According to PBEsol, hexagonal LaCaSi₄ (space group P6/mmm, No. 191) has an E_form of -0.53 eV atom⁻¹.
At the HSE06 level, Sn2P2TeSe (space group Imm2) shows an E_form of 0.20 eV atom⁻¹.
At the r²SCAN level, triclinic Cu₂InBTe₃Se (space group P1, No. 1) shows an E_form of -0.15 eV atom⁻¹.
According to HSE06, tetragonal RuCu₄ (space group I4/mmm, No. 139) (remark: doubtful: it includes the strain energy of another functional's geometry) has an E_form of 0.17 eV atom⁻¹.
According to rev-vdW-DF2, hexagonal K₃AgTe (space group P6₃/m, No. 176) (remark: doubtful: it includes the strain energy of another functional's geometry) has an E_form of -0.57 eV atom⁻¹.
At the r2SCAN+rVV10 level, monoclinic TlHgFCl₂ (space group P2₁/m, No. 11) shows an E_form of -1.26 eV atom⁻¹.
According to HSE06, trigonal Ca₂H₂O₂ClBr (space group P3m1, No. 156) has an E_form of -2.17 eV atom⁻¹.
At the r2SCAN+SOC level, HfTiAu2 (space group P4mm) shows an E_form of -0.55 eV atom⁻¹.